crystal, space group, system, functional, remark, top optical phonon [cm-1]
Mg2Ga2O2Se3, P-3m1, -, SevenNet-l3i5+D3(BJ) (machine-learned potential), without LO-TO splitting, 650
tetragonal PtTa₂, I4/mcm, -, PET-OMat-S (machine-learned potential), without LO-TO splitting, 263
tetragonal Pd₆GaTe, P4/mmm, -, PET-OMat-S (machine-learned potential), without LO-TO splitting, 195
hexagonal GaInLu₄N₂, P6̄m2, -, PET-OMat-S (machine-learned potential), without LO-TO splitting, 371
triclinic C₉H₁₁NO₃, P1, -, rVV10, without LO-TO splitting, 3272
tetragonal In₂ZnTi, P4/mmm, -, hybrid DFT (HSE06), without LO-TO splitting, 239
trigonal lead metaantimonate, P3̄1m, +0.75% axial strain in the [11̄00] direction, DFT-PBEsol, without LO-TO splitting, 638
triclinic Cu₁₃Pd₂, P1̄, -, MEAM (force field), without LO-TO splitting, 217
Fe6AlGe2, P-62m, -, DFT (r2SCAN), doubtful; without LO-TO splitting, 361
rhombohedral Cu₆S₃Se₂Te, R3m, -, MACE-MPA-0 (machine-learned potential), without LO-TO splitting, 317
monoclinic C₇H₁₂Cl₆N₆O₆, C2, at a pressure of 3 GPa, HSE06+D3(BJ), without LO-TO splitting, 3813
rock-salt titanium carbide, Fm3̄m, -, PET-OMat-S (machine-learned potential), without LO-TO splitting, 467
Sr4CoAg3, R-3m, -, PET-OMat-S (machine-learned potential), not the ground state; without LO-TO splitting, 125
rhombohedral Co₃Ge₂S₂, R3̄m, -, PET-OMat-S (machine-learned potential), without LO-TO splitting, 440
cubic FeCu₇, Fm3̄m, -, MACE-MPA-0 (machine-learned potential), not the ground state; without LO-TO splitting, 240
tetragonal Pb₂Ag₂Y, I4/mmm, -, PET-OMAD-S (machine-learned potential), without LO-TO splitting, 137
hexagonal Ni₃W, P6₃/mmc, -, PET-OMat-S (machine-learned potential), without LO-TO splitting, 256
orthorhombic strontium chloride, Pnnm, -, DFT-PBEsol, without LO-TO splitting, 230
monoclinic Al₆GaNP₆, Cm, -, MACE-MPA-0 (machine-learned potential), without LO-TO splitting, 573
UTi2, Fd-3m, -, SevenNet-l3i5 (machine-learned potential), without LO-TO splitting, 188
trigonal In₂Au₂Co, P3̄m1, -, PET-OMat-S (machine-learned potential), without LO-TO splitting, 141
tetragonal CuPd₆Fe, P4/mmm, -, DFT (r2SCAN), without LO-TO splitting, 227
trigonal Sn₄WC₅, P3m1, -, PET-MAD-S 1.6 (machine-learned potential), without LO-TO splitting, 714
monoclinic Nb₃HfSi₂Ge₂, Pm, -, PET-MAD-S 1.6 (machine-learned potential), without LO-TO splitting, 459